Calculated properties

We ran DFT-r2SCAN on Ge3 N1 Sc5(0001) surface in P6₃/mcm and found that its electron work function is 2.98 eV.

We ran DFT-r2SCAN on the (011) surface of In3AsS2 in Immm and found that its electron work function is 4.14 eV.